{"formula": "monoclinic HfO₂", "sg": "P2₁/c", "case": "N-Al pair (N_O–Al_Hf), charge +3, spin 1/2, on the O site with 3 Hf at a mean 2.08 Å, about C1 symmetry, nucleus: Al with 4 O at 1.81 to 1.89 Å and 1 N at 1.92 Å, part of the defect, 1.92 Å from the atom with the most spin", "xc": "HSE06", "quadrupole coupling constant CQ(²⁷Al) [MHz]": 11.4, "EFG asymmetry parameter η": 0.63, "spin-up minus spin-down electron count in the atom's Voronoi cell [electrons]": 0.011, "s-orbital spin population in the atom's PAW sphere [electrons]": 0.002, "site-projected net spin of p character (PAW sphere) [electrons]": 0.005, "d-orbital spin population in the atom's PAW sphere [electrons]": 0.004}